Calculated properties

Q: What does r2SCAN+rVV10 give for a neutral native P interstitial in Ni12P5 in No. 2 (supercell size: 34 atoms)?
A: The near-Fermi-level density of states (DOS, window half-width ≈ 0.4 eV) is 0.511 states/eV per atom.

Task: estimate the HISS result for a neutral Al interstitial in In5AlAs6 in P-1 (36-atom cell).
Answer: near-Fermi-level density of states (DOS, window half-width ≈ 0.4 eV) 0.305 states/eV per atom

Q: What does r2SCAN+SOC give for Ba2MgAg7 in No. 115?
A: The near-Fermi-level density of states (DOS, window half-width ≈ 0.4 eV) is 0.392 states/eV per atom.

Task: estimate the r2SCAN+SOC result for In incorporated on the Sb sublattice in ScHfSb in No. 129 (1 of 8 replaced).
Answer: near-Fermi-level density of states (DOS, window half-width ≈ 0.4 eV) 0.714 states/eV per atom

Task: estimate the MS-PBEl result for La3CoSn in No. 221.
Answer: near-Fermi-level density of states (DOS, window half-width ≈ 0.4 eV) 0.653 states/eV per atom

Q: What does HSE06 hybrid DFT give for Mn incorporated on the Nb sublattice in niobium monosulfide in No. 156 (1 of 18 replaced) (remark: doubtful: the cell isn't fully relaxed)?
A: The near-Fermi-level density of states (DOS, window half-width ≈ 0.4 eV) is 0.463 states/eV per atom, the spin polarisation near the Fermi level is -3.73 %, the total spin moment ms of the cell is 3.178 Bohr magnetons and the highest spin moment of any atom is 4.195 Bohr magnetons.

Q: What does r2SCAN+SOC give for Cd incorporated on the Sc sublattice in Sc2WRh9 in No. 123 (1 of 8 replaced)?
A: The near-Fermi-level density of states (DOS, window half-width ≈ 0.4 eV) is 0.809 states/eV per atom.

Task: estimate the r2SCAN meta-GGA result for MnPt5Ni6 in Cmmm.
Answer: near-Fermi-level density of states (DOS, window half-width ≈ 0.4 eV) 0.989 states/eV per atom, spin polarisation near the Fermi level -53.26 % and highest spin moment of any atom 3.876 Bohr magnetons

Task: estimate the r2SCAN meta-GGA result for Pb incorporated on the Ca sublattice in CaCuBN in No. 129 (1 of 8 replaced).
Answer: near-Fermi-level density of states (DOS, window half-width ≈ 0.4 eV) 0.253 states/eV per atom

Task: estimate the HISS result for VRu2Si in No. 123 (remark: doubtful).
Answer: near-Fermi-level density of states (DOS, window half-width ≈ 0.4 eV) 0.207 states/eV per atom and spin polarisation near the Fermi level 94.53 %

Q: What does HSE12s give for N substituting for C (site 5 of 7) in Ti3TaNb3C7 in R3m (4.76% N)?
A: The near-Fermi-level density of states (DOS, window half-width ≈ 0.4 eV) is 0.235 states/eV per atom.

Task: estimate the DFT (PBEsol) result for HfPdNiAl in No. 186.
Answer: near-Fermi-level density of states (DOS, window half-width ≈ 0.4 eV) 0.546 states/eV per atom

Q: What does r2SCAN meta-GGA give for YAsO in No. 8?
A: The near-Fermi-level density of states (DOS, window half-width ≈ 0.4 eV) is 0.134 states/eV per atom.

Task: estimate the HSE03 result for Sr2Au4AgGa3 in No. 21.
Answer: near-Fermi-level density of states (DOS, window half-width ≈ 0.4 eV) 0.380 states/eV per atom

Q: What does DFT (PBEsol) give for Cu4Al in No. 12?
A: The near-Fermi-level density of states (DOS, window half-width ≈ 0.4 eV) is 0.313 states/eV per atom.

Q: What does HSE06 hybrid DFT give for a neutral vacancy on the S sublattice in LaYPS in No. 160 (supercell size: 52 atoms)?
A: The near-Fermi-level density of states (DOS, window half-width ≈ 0.4 eV) is 0.291 states/eV per atom.

Q: What does r2SCAN+SOC give for a neutral vacancy on the Pt sublattice (site 2 of 4) in Ca2Pt7CuP3 in No. 119 (supercell size: 26 atoms)?
A: The near-Fermi-level density of states (DOS, window half-width ≈ 0.4 eV) is 0.438 states/eV per atom.

Task: estimate the r2SCAN+SOC result for a neutral Rh-on-Cu antisite (site 2 of 3) in Rh3Cu5 in R-3m (32-atom cell).
Answer: near-Fermi-level density of states (DOS, window half-width ≈ 0.4 eV) 0.936 states/eV per atom

Task: estimate the HSE12s result for ZrZnInAl in No. 47.
Answer: near-Fermi-level density of states (DOS, window half-width ≈ 0.4 eV) 0.237 states/eV per atom

Q: What does HSE06 hybrid DFT give for a neutral N interstitial in HfTa5N6 in P-3m1 (48-atom cell)?
A: The near-Fermi-level density of states (DOS, window half-width ≈ 0.4 eV) is 0.225 states/eV per atom.

Task: estimate the WC result for Sr2Ir2GaSi in No. 99.
Answer: near-Fermi-level density of states (DOS, window half-width ≈ 0.4 eV) 0.483 states/eV per atom

Task: estimate the BEEF-vdW result for In incorporated on the Si sublattice (site 7 of 10) in SnGe3Si10 in No. 160 (1 of 30 replaced).
Answer: near-Fermi-level density of states (DOS, window half-width ≈ 0.4 eV) 0.109 states/eV per atom

Q: What does r2SCAN+rVV10 give for Hf8CN5 in No. 1?
A: The near-Fermi-level density of states (DOS, window half-width ≈ 0.4 eV) is 0.447 states/eV per atom.

Task: estimate the WC result for Rh substituting for Co in LaCo2 in Fd-3m (6.25% Rh).
Answer: near-Fermi-level density of states (DOS, window half-width ≈ 0.4 eV) 1.291 states/eV per atom, spin polarisation near the Fermi level -39.92 %, total spin moment ms of the cell 6.357 Bohr magnetons and highest spin moment of any atom 0.536 Bohr magnetons